First-principles data

Task: estimate the RPBE result for HfZrSiGeO8 (I-4m2, no. 119) (remark: doubtful: it includes the strain energy of another functional's geometry).
Answer: enthalpy of mixing ΔH_mix from the I-4m2 end members HfZrSi2O8 and HfZrGe2O8 8.077 meV per atom